Simulation summary

According to r²SCAN+rVV10 shifted to the HSE06 gap, W2MoSe6 (space group P-6m2) has an ordinary refractive index at 589 nm of 4.62 and a real part of the refractive index for E ∥ c at 589 nm of 3.20. At the DFT-r2SCAN level, Pd3Sn2P (space group Cmc21) shows a CIE L* of 80, an a* coordinate in CIELAB color space of 0.00, a CIELAB b* (+ yellow, − blue) of 2 and a chroma in the CIE L*a*b* colour space of 2. According to DFT-r2SCAN, LaPdSi3 (space group I4mm) has a shear modulus G of 58.3 GPa, an elastic modulus (E) of 149 GPa, a Poisson's ratio σ of 0.28, a density ρ of 5.95 g/cm^3, an incompressibility K of 112 GPa and a universal anisotropy index A^U of 0.14. According to DFT-r2SCAN, the Ba-Ag-Zn compound Ba2Ag2Zn (space group C2/m, No. 12) (remark: metallic, and in good metals electrons carry most of the heat) has a B/G of 2.56, a longitudinal wave velocity of 2.66 km/s, a transverse wave speed c_T of 1.35 km/s, an average elastic wave velocity v_m of 1.51 km/s, a θ_D of 142 K and a minimum lattice thermal conductivity of 0.30 W/(m K).